With r²SCAN+rVV10, we obtain for the 119Sn Mössbauer spectrum of TlPbSnBr5 [C2/c] an isomeric shift of Sn referred to CaSnO3 or SnO2 of 3.89 mm/s, an electric quadrupole splitting at the tin nucleus of 0.63 mm/s, a Vzz at the Sn nucleus of -7.42 ×10²¹ V/m² and a (Vxx − Vyy)/Vzz at the Sn site of 0.44.
Calculations on the 119Sn Mössbauer spectrum of BaPtSn2 [Cmcm] with r2SCAN yield an isomeric shift of Sn referred to CaSnO3 or SnO2 of 2.04 mm/s, an electric quadrupole splitting at the tin nucleus of -0.59 mm/s, a Vzz at the Sn nucleus of 7.01 ×10²¹ V/m² and a (Vxx − Vyy)/Vzz at the Sn site of 0.29.
With r²SCAN+rVV10, we obtain for the 119Sn Mössbauer spectrum of Tl2SnVBr6 [P2_1/c] an isomeric shift of Sn referred to CaSnO3 or SnO2 of 4.20 mm/s, an electric quadrupole splitting at the tin nucleus of 0.11 mm/s, a Vzz at the Sn nucleus of -1.30 ×10²¹ V/m² and a (Vxx − Vyy)/Vzz at the Sn site of 0.63.
With r²SCAN+rVV10, we obtain for the 119Sn Mössbauer spectrum of Ba3SnS5 [I4/mcm] an isomeric shift of Sn referred to CaSnO3 or SnO2 of 1.17 mm/s, an electric quadrupole splitting at the tin nucleus of 0.29 mm/s, a Vzz at the Sn nucleus of -3.54 ×10²¹ V/m² and a (Vxx − Vyy)/Vzz at the Sn site of 0.00.
Calculations on the 119Sn Mössbauer spectrum of Cs2SnAs2 [Ibam] with r²SCAN+rVV10 yield an isomeric shift of Sn referred to CaSnO3 or SnO2 of 1.74 mm/s, an electric quadrupole splitting at the tin nucleus of 0.06 mm/s, a Vzz at the Sn nucleus of -0.70 ×10²¹ V/m² and a (Vxx − Vyy)/Vzz at the Sn site of 0.45.
With r²SCAN+rVV10, we obtain for the 119Sn Mössbauer spectrum of LaSn2S4 [Cmcm] an isomeric shift of Sn referred to CaSnO3 or SnO2 of 3.27 mm/s, an electric quadrupole splitting at the tin nucleus of 0.39 mm/s, a Vzz at the Sn nucleus of -4.57 ×10²¹ V/m² and a (Vxx − Vyy)/Vzz at the Sn site of 0.42.
With r2SCAN, we obtain for the 119Sn Mössbauer spectrum of FeRuRhSn [F-43m] an isomeric shift of Sn referred to CaSnO3 or SnO2 of 1.22 mm/s and an electric quadrupole splitting at the tin nucleus of 0.00 mm/s.
With r2SCAN, we obtain for the 119Sn Mössbauer spectrum of HfSnAs2 [P-6m2] an isomeric shift of Sn referred to CaSnO3 or SnO2 of 3.27 mm/s, an electric quadrupole splitting at the tin nucleus of 0.14 mm/s, a Vzz at the Sn nucleus of -1.74 ×10²¹ V/m² and a (Vxx − Vyy)/Vzz at the Sn site of 0.00.
With r2SCAN, we obtain for the 119Sn Mössbauer spectrum of Mn3Sn [Fm-3m] an isomeric shift of Sn referred to CaSnO3 or SnO2 of 1.48 mm/s and an electric quadrupole splitting at the tin nucleus of 0.00 mm/s.
With r2SCAN, we obtain for the 119Sn Mössbauer spectrum of CsPuSnCl6 [P312] an isomeric shift of Sn referred to CaSnO3 or SnO2 of 4.37 mm/s, an electric quadrupole splitting at the tin nucleus of -0.09 mm/s, a Vzz at the Sn nucleus of 1.13 ×10²¹ V/m² and a (Vxx − Vyy)/Vzz at the Sn site of 0.14.
With r2SCAN, we obtain for the 119Sn Mössbauer spectrum of BaSr4Al5Sn [P-6m2] an isomeric shift of Sn referred to CaSnO3 or SnO2 of 2.02 mm/s, an electric quadrupole splitting at the tin nucleus of -0.46 mm/s, a Vzz at the Sn nucleus of 5.54 ×10²¹ V/m² and a (Vxx − Vyy)/Vzz at the Sn site of 0.00.
With r2SCAN, we obtain for the 119Sn Mössbauer spectrum of ThCd2Sn [P4/mmm] an isomeric shift of Sn referred to CaSnO3 or SnO2 of 2.18 mm/s, an electric quadrupole splitting at the tin nucleus of -2.35 mm/s, a Vzz at the Sn nucleus of 28.3 ×10²¹ V/m² and a (Vxx − Vyy)/Vzz at the Sn site of 0.00.
Calculations on the 119Sn Mössbauer spectrum of SnIrS4 [C2/m] with r²SCAN+rVV10 yield an isomeric shift of Sn referred to CaSnO3 or SnO2 of 1.57 mm/s, an electric quadrupole splitting at the tin nucleus of 0.61 mm/s, a Vzz at the Sn nucleus of -6.73 ×10²¹ V/m² and a (Vxx − Vyy)/Vzz at the Sn site of 0.78.
Calculations on the 119Sn Mössbauer spectrum of Mg6Au5Sn [Immm] with r2SCAN yield an isomeric shift of Sn referred to CaSnO3 or SnO2 of 2.24 mm/s.
With r²SCAN+rVV10, we obtain for the 119Sn Mössbauer spectrum of Tl2MgSnCl6 [P2_1/c] an isomeric shift of Sn referred to CaSnO3 or SnO2 of 4.40 mm/s, an electric quadrupole splitting at the tin nucleus of 0.08 mm/s, a Vzz at the Sn nucleus of -0.90 ×10²¹ V/m² and a (Vxx − Vyy)/Vzz at the Sn site of 0.36.
Calculations on the 119Sn Mössbauer spectrum of Ca2SnN [Cmcm] with r2SCAN yield an isomeric shift of Sn referred to CaSnO3 or SnO2 of 2.28 mm/s, an electric quadrupole splitting at the tin nucleus of 0.86 mm/s, a Vzz at the Sn nucleus of -9.75 ×10²¹ V/m² and a (Vxx − Vyy)/Vzz at the Sn site of 0.62.